First-principles data

Rh2Si in Pnma, Cl on Rh's site, the 4c Rh site whose nearest neighbor is Si at 2.39 Å by LAK + defect scattering theory (remark: not checked against measurements; another form has nearly the same energy) -> residual resistivity in the dilute limit (averaged over directions) 68.3 μΩ cm per at.%
tetragonal Al3Ti in I4/mmm, point defect Si_Ti, D0₂₂ phase by r2SCAN + defect scattering theory (remark: not checked against measurements) -> residual resistivity in the dilute limit (averaged over directions) 30.7 μΩ cm per at.%, residual resistivity in the dilute limit (along a) 28.6 μΩ cm per at.%, residual resistivity in the dilute limit (along c) 35.0 μΩ cm per at.%
tetragonal CuAl2 in I4/mcm, B substituting for Al in an off-center position by PBEsol + defect scattering theory (remark: not checked against measurements) -> residual resistivity in the dilute limit (averaged over directions) 6.26 μΩ cm per at.%
trigonal Pd2Al3 in P-3m1, Cl substituting for Al in an off-center position, crystallographic position 2d, occupied by Al in the ideal crystal by r2SCAN + defect scattering theory (remark: not checked against measurements) -> residual resistivity in the dilute limit (averaged over directions) 27.4 μΩ cm per at.%, residual resistivity in the dilute limit (along a) 22.6 μΩ cm per at.%, residual resistivity in the dilute limit (along c) 36.9 μΩ cm per at.%
tetragonal Al3Nb in I4/mmm, point defect Co_Nb, D0₂₂ phase by RPBE + defect scattering theory (remark: not checked against measurements; only the initial slope, as a whole at.% may add far less) -> residual resistivity in the dilute limit (averaged over directions) 134 μΩ cm per at.%
cubic NiSi2 in Fm-3m, point defect B_Ni by LAK + defect scattering theory (remark: not checked against measurements; the real crystal may never be dilute in its defects) -> residual resistivity in the dilute limit 23.7 μΩ cm per at.%
RuAl in Pm-3m, interstitial H by r2SCAN + defect scattering theory (remark: not checked against measurements) -> residual resistivity in the dilute limit 0.650 μΩ cm per at.%
cubic Ir in Fm-3m, point defect Ru_Ir by PBEsol + defect scattering theory (remark: spin-orbit coupling would change it) -> residual resistivity in the dilute limit 0.142 μΩ cm per at.%